DFT results

PET-OMat-S (machine-learned potential) gives Ir6Ti5Zn (Immm, orthorhombic) a Voigt–Reuss–Hill shear modulus of 79.21 GPa, a Hill-averaged Young's modulus of 210.9 GPa, a polycrystalline Poisson's ratio ν (Hill average) of 0.331, a longitudinal acoustic velocity (polycrystalline average) of 4.817 km s⁻¹, a transverse wave speed cT in a polycrystalline solid of 2.421 km s⁻¹ and a θD from elastic constants of 328.3 K.
DFT (PBEsol) gives Zn substituting for Ni (site 2 of 5) in NbMoNi14 (P4/mmm) (1 in 28) an a-axis length of 5.026 angstrom, a length of lattice vector c of 7.011 angstrom, a ⟨dNN⟩ (dopant site, 12-fold coordination) of 2.501 angstrom and a relative change in volume per atom of 0.510 %.
r2SCAN+SOC gives the (11-20) BiCHf2 surface (P63/mmc, hexagonal) (5.1 Å thick film) a calculated Eg of 0.0 eV.
hybrid DFT (HSE06) predicts that a neutral Pb vacancy in K2CdPbO4 (P2/m) (32-atom cell, from the pure elements) (remark: doubtful: it includes the strain energy of another functional's geometry) has a defect formation energy of 9.1 eV.
DFT-LDA gives a neutral Mo vacancy in MoSi3C4 (Pmm2) (32-atom cell) a DOS within ~0.4 eV of EF of 0.283 states/eV per atom.
hybrid DFT (HSE06) predicts that Mo replacing Hf (8-fold site) in Hf5Si3 (P-31m, trigonal) (site fraction 1/30) has a DOS within ~0.4 eV of EF of 0.350 states/eV per atom.
mTASK predicts that GaMg2 (R32, rhombohedral) (remark: doubtful) has a DOS within ~0.4 eV of EF of 0.290 states/eV per atom.
DFT (r2SCAN) gives Rh3Si (I4/mcm) a DOS within ~0.4 eV of EF of 0.800 states/eV per atom.
rev-vdW-DF2 predicts that Ti5Pt (P2/m) has a DOS within ~0.4 eV of EF of 1.331 states/eV per atom.
DFT (PBEsol) gives Ga2Hf2W (P4/mbm, tetragonal) a heat of formation of -0.4 eV/atom.
hybrid DFT (HSE06) predicts that the (11-20) Al2GdSi2 surface (P-3m1, trigonal) (6.3 Å thick film) (remark: doubtful: it includes the strain energy of another functional's geometry) has an E_surf of 1.1 J/m^2.
GLLB-SC gives a sheet of Sn2PtSe6 (R-3) (1 layer) a me* of 0.63 m_e.
rVV10 predicts that a two-dimensional crystal of NbS4Te2W2 (Cm, monoclinic) (1-layer) has a heat of formation of -0.6 eV/atom.
r2SCAN+SOC gives Sb replacing Sn in CaSnZn (P63mc, hexagonal) (site fraction 1/8) a DOS within ~0.4 eV of EF of 0.237 states/eV per atom.
MACE-MPA-0 (machine-learned potential) gives a neutral B vacancy defect in Al2As4BIn (R3m, rhombohedral) (32-atom supercell, referenced to the pure elements) a defect formation energy of -1.4 eV.
DFT-LDA predicts that the (1 1 0) MgTi2Zr3 surface (P4/mmm, tetragonal) (6.4 Å thick film) (remark: doubtful: it includes the strain energy of another functional's geometry) has an E_surf of 1.8 J/m^2.